Computed values

1. Co2Be2Si in I4/mmm: DFT (r2SCAN) largest atomic moment 0.39 μB, magnetisation 0.00 T, size of the spin polarisation at Fermi level 0.0 %, lead of parallel spins over the best other order -3 meV per magnetic atom